compound  space group  case  theory  remark  result
tetragonal PICl6  P-42_1m  under an applied pressure of 2 GPa  HSE06+D3  -  calculated Eg^dir 3.694 eV; median of the optical transition energies 9.707 eV
monoclinic Cd4HgS2Te3  Cm  -  PBEsol+D3  doubtful: the gap is so narrow that the bands may be crossed or inverted  calculated Eg^dir 0.113 eV